Calculated properties

formula	space group	case	expt.	theory	remark	result
Y5S6	C2/m	neutral H interstitial, 33-atom cell, S-rich	-	r2SCAN	-	E$_{form}$ 0.26 eV
BaHfS$_3$	Cmcm	neutral barium vacancy (V$_\text{Ba}$), supercell of 30 atoms	-	LDA	-	calculated maximum gap around the Fermi energy 0.798 eV; calculated energy of the lowest unoccupied state relative to the highest occupied state 0.000 eV
tetragonal WO$_3$ (101) surface	P4/ncc	11.0-Å-thick slab	WO3 (P21/c): work function 5.7 eV	r2SCAN	-	WF 5.97 eV
Ag	Cmcm	-	-	mBEEF	-	N(E) within ~0.4 eV of E$_F$ 0.264 states/eV per atom
ZrPt$_4$S$_5$Se$_5$	Cm	2D form, 2 monolayers	-	HISS+SOC	doubtful	electron affinity 4.79 eV
Mg4HfSnO8	F-43m	Bi substituting for Sn, 1 in 4	-	optB88-vdW	-	total magnetic moment per cell 0.999 μB; largest local magnetic moment (spin contribution) 0.161 μB
CsClF$_6$	R-3	neutral native fluorine interstitial (F$_\text{i}$), relative to the pure elements, supercell of 24 atoms	-	PBEsol	-	E$_{form}$ 0.85 eV
TeSe2	C2/m	sheet, 4 layers	-	r2SCAN+D3(BJ)	-	ionisation energy 4.89 eV